At the HSE level, SrZn2N2 (P63/mmc, No. 194) shows a net magnetic moment μ of 0.00 μB/atom.
According to r²SCAN, FeRuIrGe (F-43m, No. 216) has a cell volume per atom of 13.5 Å^3/atom.
At the rev-vdW-DF2 level, BaH2S4 (P21, No. 4) shows a cell volume per atom of 20.3 Å^3/atom.
According to r²SCAN, Ra2Pa2O7 (Imma, No. 74) has a bulk elastic modulus of 108 GPa.